First-principles data

Fe on Si's site in 4H-SiC (P63mc) (4H polytype, charge 0, spin 2, on the hexagonal site of Si, about Cs symmetry, nucleus: Si with 4 C at 1.88 to 1.90 Å, 3.07 Å from the atom with the most spin, mean of 2 alike) was studied in PBEsol on HSE06 geometries (remark: the isotropic part lacks core polarization), where its ²⁹Si isotropic hyperfine coupling constant equals -7.71 MHz and its ²⁹Si dipolar hyperfine coupling T (A∥ = a_iso + 2T) equals -0.66 MHz.
an isolated pair of neutral Na and La atoms (lowest electronic state found, relative to the separate atoms) was studied in scalar-relativistic ωB97M-V (remark: not checked against measurements), where its E_int at R = 0.5 Å equals 1143.9 eV, its E_int at R = 0.6 Å equals 673.6 eV, its E_int at R = 0.7 Å equals 408.9 eV, its E_int at R = 0.8 Å equals 249.8 eV, its E_int at R = 0.9 Å equals 157.7 eV and its E_int at R = 1 Å equals 104.3 eV.